Calculated properties

Compound & Space group & Theory & Result \\
\hline
Ac2Pt3GaSi4 & P-4m2, #115 & DFT (r2SCAN) & ε2^inter(0.5 eV) 75; ε2^inter(0.75 eV) 31; ε2^inter(1 eV) 19; ε2^inter(1.25 eV) 20; ε2^inter(1.5 eV) 18; ε2^inter(2 eV) 15 \\
ZrAuAl & P63mc, #186 & DFT (r2SCAN) & ε2^inter(0.5 eV) 1.8; ε2^inter(0.75 eV) 26; ε2^inter(1 eV) 30; ε2^inter(1.25 eV) 17; ε2^inter(1.5 eV) 25; ε2^inter(2 eV) 24 \\
LaPt9In2 & R-3m & DFT (r2SCAN) & ε2^inter(3 eV) 16; ε2^inter(5 eV) 7.4 \\
Mg5PdIn6 & Immm, #71 & DFT (r2SCAN) & ε2^inter(0.5 eV) 127; ε2^inter(0.75 eV) 44; ε2^inter(1 eV) 25; ε2^inter(1.25 eV) 25; ε2^inter(1.5 eV) 31; ε2^inter(2 eV) 20 \\